First-principles data

Compound  System  Theory  Remark  Result
α-cristobalite SiO₂(101) surface with 4.9 single silanols/nm²  etch step (*O)SiF2(CH3) + HF(g) → *OH + SiF3(CH3)(g) (HF breaking the last Si-O back bond), cell area 1.63 nm²  transition-state theory on r2SCAN+rVV10  this method missed its lab check on barriers  log10 reaction rate (s⁻¹ per free site, from gas, 1 Torr, 25 °C) -7.3; log10 reaction rate (s⁻¹ per free site, from gas, 1 Torr, 250 °C) -3.3; log10 reaction rate (s⁻¹ per free site, from gas, 1 Torr, 600 °C) -1.1; log10 k (k in s⁻¹, reaction from the adsorbed state, 25 °C) -7.0; log10 k (k in s⁻¹, reaction from the adsorbed state, 250 °C) 1.1; log10 k (k in s⁻¹, reaction from the adsorbed state, 600 °C) 5.4
Si(110) with a monolayer of H (one on each outermost Si atom)  etch step (*Si)(*SiH)2SiCl + HF(g) → (*Si)(*SiH)SiClF + *SiH2 (HF breaking the Si-Si chain bond), cell area 1.25 nm²  transition-state theory on HSE06-D3(BJ)//r2SCAN+rVV10  r2SCAN+rVV10 missed its lab check on barriers  log10 reaction rate (s⁻¹ per free site, from gas, 1 Torr, 25 °C) -31.4; log10 reaction rate (s⁻¹ per free site, from gas, 1 Torr, 250 °C) -16.7; log10 reaction rate (s⁻¹ per free site, from gas, 1 Torr, 600 °C) -8.7; log10 k (k in s⁻¹, reaction from the adsorbed state, 25 °C) -25.4; log10 k (k in s⁻¹, reaction from the adsorbed state, 250 °C) -9.5
Ge(110) covered by 1 ML F (one per top Ge atom)  etch step Cl2(g) → Cl (on its neighbour Ge) + Cl (on the site's own Ge), with the surface's Ge-Ge (the named bond) parted (the first reaction of Cl2 near the Ge-Ge chain bond of (*Ge)(*GeF)GeF2; once the site has reacted with 1 F2), 1.36 nm² supercell  transition-state theory on rev-vdW-DF2//r2SCAN+rVV10  r2SCAN+rVV10 missed its lab check on barriers; another bond may react more easily  log10 of the rate per empty site in s⁻¹ for gas-phase reactant at 1 Torr crossing the barrier at 25 °C 3.1; log10 of the rate per empty site in s⁻¹ for gas-phase reactant at 1 Torr crossing the barrier at 250 °C 2.7; log10 of the rate per empty site in s⁻¹ for gas-phase reactant at 1 Torr crossing the barrier at 600 °C 2.7; log10 of the surface reaction rate constant in s⁻¹ at 25 °C, from the adsorbed state 8.6; log10 of the surface reaction rate constant in s⁻¹ at 250 °C, from the adsorbed state 10.0; log10 of the surface reaction rate constant in s⁻¹ at 600 °C, from the adsorbed state 10.7